Simulation summary

Formula; Symmetry; Theory; Result
TlCuNpTe3; Cmcm; r2SCAN+rVV10; "n(Tl 6s) per atom summed over filled states 1.9; thallium 6s band centre (filled states only, valence band top at zero) -4.75 eV; n(Tl 6p) per atom summed over filled states 1.1; n(Cu 3d) per atom summed over filled states 9.8; copper 3d band centre (filled states only, valence band top at zero) -2.14 eV; n(Np 6d) per atom summed over filled states 2.5"
LaY2Bi3; No. 71; r2SCAN+rVV10; DOS at E_F with SOC 0.15 per eV per atom
Zr3CoBi; No. 11; r2SCAN; "elastic stiffness constant C44 39.6 GPa; elastic stiffness constant C55 51.2 GPa; elastic stiffness constant C66 59.7 GPa; elastic stiffness constant C15 -9.2 GPa; elastic stiffness constant C25 5.4 GPa; elastic stiffness constant C35 -8.3 GPa"
Rb2Cu2NpTe4; No. 12; r2SCAN+rVV10; "neptunium 5f band centre (filled states only, valence band top at zero) -1.25 eV; n(Te 5s) per atom summed over filled states 1.7; tellurium 5s band centre (filled states only, valence band top at zero) -10.94 eV; n(Te 5p) per atom summed over filled states 4.7; tellurium 5p band centre (filled states only, valence band top at zero) -2.54 eV"
Mg6ZnGa2; No. 12; r2SCAN; "elastic stiffness constant C11 60.1 GPa; elastic stiffness constant C12 41.8 GPa; elastic stiffness constant C13 39.2 GPa; elastic stiffness constant C22 75.5 GPa; elastic stiffness constant C23 25.2 GPa; elastic stiffness constant C33 81.9 GPa"
PtAu3Zn8; No. 69; r2SCAN; "G 12.6 GPa; Young's modulus 35.7 GPa; Poisson's ratio ν 0.42; D_calc 10.5 g/cm3; bulk modulus of elasticity 43.4 GPa; A^U 4.5"
SrMg4; I4/m; r2SCAN; enthalpy of formation 0.01 eV/atom
Mn4OF6; No. 137; r2SCAN+U; "⟨q_Bader⟩(Mn) 1.62 e; ⟨q_Bader⟩(O) -1.42 e; ⟨q_Bader⟩(F) -0.84 e"
BaRu2Xe5F22; No. 69; HSE06; calculated direct gap E_g^dir 3.38 eV
TaP4S4Cl5; No. 2; r2SCAN+rVV10; enthalpy of formation -0.81 eV/atom
Fe2PtO; No. 5; r2SCAN; "elastic stiffness constant C11 178 GPa; elastic stiffness constant C12 106 GPa; elastic stiffness constant C13 146 GPa; elastic stiffness constant C22 150 GPa; elastic stiffness constant C23 113 GPa; elastic stiffness constant C33 319 GPa"
Tl2Mn2AsS6; No. 12; r2SCAN; calculated VBM–CBM gap 0.00 eV